First-principles data

## FeTi₂ [I4/mmm, tetragonal]
r2SCAN results
volume per atom: 14.4 A^3/atom

## ordered TiTa₀.₅Nb₀.₅ [F4̄3m, cubic]
r2SCAN results
density of states at the Fermi level with spin-orbit coupling: 1.23 per eV per atom
binding energy per atom relative to free atoms (SOC included): 5.75 eV per atom

## Pt₂Pd₅Zr [Pbam, orthorhombic]
r2SCAN results
resistivity × MFP, worst axis: 17.9 ×10⁻¹⁶ Ω m²

## Au₁₁BaSi [C2/m, monoclinic]
r2SCAN results
density of states at the Fermi level with spin-orbit coupling: 0.26 per eV per atom

## Fe₃Si₄ [C2/m, monoclinic]
r2SCAN results
modulus of rigidity (G): 80.0 GPa
E-modulus: 202 GPa
Poisson ratio (ν): 0.26
calculated density: 5.06 g/cm^3
B: 142 GPa
elastic anisotropy index Aᵁ: 0.66

## Co₃CuRb₂F₁₂ [P1̄, triclinic]
HSE06 results
calculated VBM–CBM gap: 1.54 eV

## Ag₂Tl₂TeS₄ [C2/m, monoclinic]
r2SCAN results
energy separation between the two highest valence bands: 0.03 eV

## Ce₃N₂Te₂ [C2/m, monoclinic]
r2SCAN results
resistivity × MFP, worst axis: 156 ×10⁻¹⁶ Ω m²
current spin polarization: 100 %

## Zn₈La₂Ca [Immm, orthorhombic]
r2SCAN results
mean net atomic charge of Ca from Bader analysis: 1.39 e
mean net atomic charge of La from Bader analysis: 1.34 e
mean net atomic charge of Zn from Bader analysis: -0.51 e

## InAgCu [Ima2, orthorhombic]
r2SCAN results
3d-projected local density of states at the Fermi level per eV per copper atom: 0.049
4d-projected local density of states at the Fermi level per eV per silver atom: 0.031
5s-projected local density of states at the Fermi level per eV per indium atom: 0.061
5p-projected local density of states at the Fermi level per eV per indium atom: 0.26

## AlNi₃La₂Si₄ [P4̄m2, tetragonal]
r2SCAN results
elastic tensor component C11: 218 GPa
elastic tensor component C12: 59.1 GPa
elastic tensor component C13: 91.6 GPa
elastic tensor component C33: 188 GPa
elastic tensor component C44: 93.1 GPa
elastic tensor component C66: 58.5 GPa

## PdKCsH₂ [I4mm, tetragonal]
r²SCAN shifted to the HSE06 gap results
zero-frequency electronic refractive index: 2.15
electronic dielectric constant: 4.61
real part of the complex refractive index at 589 nm: 2.95
birefringence Δn at long wavelengths: 0.301
Δn(589 nm): 1.245
photon energy hν at the 1 per micron onset of direct absorption: 2.03 eV